formula	symmetry	case	method	remark	result
tetragonal PbTiO3	-	Ru incorporated on the Pb sublattice (Ru(Pb)), μ_i = μ_i(pure element) for every species	rev-vdW-DF2 with HSE06 band edges	not checked against measurements	formation energy with Fermi level in mid gap 3.47 eV; most stable charge with Fermi level in mid gap 0.00 e
ordered Hf0.5Zr0.5O2	P2_1	B incorporated on the Zr sublattice (B(Zr)), ordered compound, μ_i set to the pure elements	r²SCAN with HSE06 band edges	not checked against measurements	formation energy with Fermi level in mid gap 5.58 eV; most stable charge with Fermi level in mid gap -1 e
rhombohedral perovskite LaAlO3	-	H in an interstitial position (H(i)), μ_i = μ_i(pure element) for every species	r²SCAN with HSE06 band edges	a lower state may be missing; not checked against measurements	formation energy with Fermi level in mid gap 1.09 eV; most stable charge with Fermi level in mid gap 1 e
hexagonal La2O3	P-3m1	H in an interstitial position (H(i)), μ_i = μ_i(pure element) for every species	rev-vdW-DF2 with HSE06 band edges	a lower state may be missing; not checked against measurements	formation energy with Fermi level in mid gap 0.36 eV; most stable charge with Fermi level in mid gap 1 e
cubic SrTiO3	Pm-3m	B incorporated on the Sr sublattice (B(Sr)), μ_i = μ_i(pure element) for every species	rev-vdW-DF2 with HSE06 band edges	not checked against measurements	formation energy with Fermi level in mid gap 2.57 eV; most stable charge with Fermi level in mid gap 1 e
ordered Ge0.25Si0.75	P-4m2	In incorporated on the Si sublattice (In(Si)), ordered alloy, Wyckoff position 2g with 2 Si and 2 Ge neighbors at an average distance of 2.38 Å, chemical potentials of the pure elements	HSE	not checked against measurements	formation energy with Fermi level in mid gap 1.19 eV; most stable charge with Fermi level in mid gap -1 e; formation energy with Fermi level at valence band top (charge 0) 1.49 eV; formation energy with Fermi level at valence band top (charge -1) 1.65 eV
zinc blende BAs	-	Na in an interstitial position (Na(i)), μ_i = μ_i(pure element) for every species	r²SCAN with HSE06 band edges	a lower state may be missing; not checked against measurements	formation energy with Fermi level in mid gap 4.00 eV; most stable charge with Fermi level in mid gap 1 e
wurtzite CdSe	-	O in an interstitial position (O(i)), μ_i = μ_i(pure element) for every species	HSE	a lower state may be missing; not checked against measurements	formation energy with Fermi level in mid gap 0.44 eV; most stable charge with Fermi level in mid gap 0.00 e; formation energy with Fermi level at valence band top (charge +1) 0.18 eV; formation energy with Fermi level at valence band top (charge 0) 0.44 eV
MgO	Fm-3m	Zn on Mg's site, with the pure elements as reservoirs	rev-vdW-DF2 with HSE06 band edges	not checked against measurements	formation energy with Fermi level in mid gap 2.90 eV; most stable charge with Fermi level in mid gap 0.00 e
B-Ta2O5	-	Bi incorporated on the Ta sublattice (Bi(Ta)), μ_i = μ_i(pure element) for every species	HSE	a hybrid suits this metal reservoir poorly; not checked against measurements	formation energy with Fermi level in mid gap 8.53 eV; most stable charge with Fermi level in mid gap 0.00 e; formation energy with Fermi level at valence band top (charge +2) 7.54 eV; formation energy with Fermi level at valence band top (charge +1) 7.90 eV; formation energy with Fermi level at valence band top (charge 0) 8.53 eV; formation energy with Fermi level at valence band top (charge -2) 13.39 eV
alpha-TeO2	P4_12_12	Zn in an interstitial position (Zn(i)), μ_i = μ_i(pure element) for every species	rev-vdW-DF2 with HSE06 band edges	a lower state may be missing; not checked against measurements	formation energy with Fermi level in mid gap 0.07 eV; most stable charge with Fermi level in mid gap 2 e
3C-SiC	-	Ge incorporated on the C sublattice (Ge(C)), μ_i = μ_i(pure element) for every species	HSE	not checked against measurements	formation energy with Fermi level in mid gap 4.55 eV; most stable charge with Fermi level in mid gap 0.00 e; formation energy with Fermi level at valence band top (charge +2) 4.11 eV; formation energy with Fermi level at valence band top (charge +1) 4.12 eV; formation energy with Fermi level at valence band top (charge 0) 4.55 eV
rutile MgF2	-	Cl incorporated on the F sublattice (Cl(F)), μ_i = μ_i(pure element) for every species	rev-vdW-DF2 with HSE06 band edges	not checked against measurements	formation energy with Fermi level in mid gap 3.86 eV; most stable charge with Fermi level in mid gap 0.00 e
t-HfO2	-	N incorporated on the O sublattice (N(O)), μ_i = μ_i(pure element) for every species	HSE	not checked against measurements	formation energy with Fermi level in mid gap 4.26 eV; most stable charge with Fermi level in mid gap -1 e; formation energy with Fermi level at valence band top (charge +4) -3.44 eV; formation energy with Fermi level at valence band top (charge +3) -1.48 eV; formation energy with Fermi level at valence band top (charge +1) 2.70 eV; formation energy with Fermi level at valence band top (charge -1) 7.42 eV
monoclinic As2Te3	-	Sn incorporated on the Te sublattice (Sn(Te)), Wyckoff letter i, multiplicity 4, first shell of 3 As, mean neighbour distance 2.80 Å, atoms exchanged with the pure elements	HSE	not checked against measurements	formation energy with Fermi level in mid gap 1.05 eV; most stable charge with Fermi level in mid gap 0.00 e; formation energy with Fermi level at valence band top (charge 0) 1.05 eV; formation energy with Fermi level at valence band top (charge -1) 1.50 eV; formation energy with Fermi level at valence band top (charge -2) 2.01 eV
AlSb	F-43m	In incorporated on the Al sublattice (In(Al)), μ_i = μ_i(pure element) for every species	r²SCAN+rVV10 with HSE06 band edges	not checked against measurements	formation energy with Fermi level in mid gap 0.13 eV; most stable charge with Fermi level in mid gap 0.00 e
ZnInGaO4	R3m	Pt incorporated on the Zn sublattice (Pt(Zn)), μ_i = μ_i(pure element) for every species	rev-vdW-DF2 with HSE06 band edges	not checked against measurements	formation energy with Fermi level in mid gap 3.79 eV; most stable charge with Fermi level in mid gap 1 e
zinc blende Ge0.5Si0.5	-	Na in an interstitial position (Na(i)), μ_i = μ_i(pure element) for every species	HSE	a lower state may be missing; not checked against measurements	formation energy with Fermi level in mid gap 1.55 eV; most stable charge with Fermi level in mid gap 1 e; formation energy with Fermi level at valence band top (charge +1) 1.00 eV
beta-MoSi2	P6_222	B in an interstitial position (B(i)), μ_i = μ_i(pure element) for every species	rev-vdW-DF2 with HSE06 band edges	an unsure finite-size correction; a lower state may be missing; not checked against measurements	formation energy with Fermi level in mid gap 3.95 eV; most stable charge with Fermi level in mid gap 1 e
HfSiO4	I4_1/amd	Ga incorporated on the Hf sublattice (Ga(Hf)), μ_i = μ_i(pure element) for every species	r²SCAN with HSE06 band edges	not checked against measurements	formation energy with Fermi level in mid gap 6.82 eV; most stable charge with Fermi level in mid gap -1 e
CuAu-I Ga0.5Al0.5As	-	Ta in an interstitial position (Ta(i)), ordered compound, μ_i set to the pure elements	rev-vdW-DF2 with HSE06 band edges	a lower state may be missing; not checked against measurements	formation energy with Fermi level in mid gap 3.80 eV; most stable charge with Fermi level in mid gap 1 e
Pb2ZrTiO6	R3m	Cu incorporated on the Pb sublattice (Cu(Pb)), at the 3a Wyckoff position, CN = 9 (O), d_avg = 2.77 Å, Δμ_i = 0 for all exchanged species, referenced to the pure elements	rev-vdW-DF2 with HSE06 band edges	not checked against measurements	formation energy with Fermi level in mid gap 1.99 eV; most stable charge with Fermi level in mid gap -1 e
h-BN	P63/mmc	interstitial P, with the pure elements as reservoirs	r²SCAN+rVV10 with HSE06 band edges	a lower state may be missing; not checked against measurements	formation energy with Fermi level in mid gap 5.53 eV; most stable charge with Fermi level in mid gap 0.00 e
Al7BN8	Cm	vanadium incorporated on the Al sublattice, at the 4b lattice site of an ordered alloy, with 4 nitrogen neighbours averaging 1.90 Å from the site, atoms exchanged with the pure elemental phases	HSE	a hybrid suits this metal reservoir poorly; not checked against measurements	formation energy with Fermi level in mid gap 1.16 eV; most stable charge with Fermi level in mid gap 0.00 e; formation energy with Fermi level at valence band top (charge +2) -3.02 eV; formation energy with Fermi level at valence band top (charge +1) -1.11 eV; formation energy with Fermi level at valence band top (charge 0) 1.16 eV; formation energy with Fermi level at valence band top (charge -1) 5.29 eV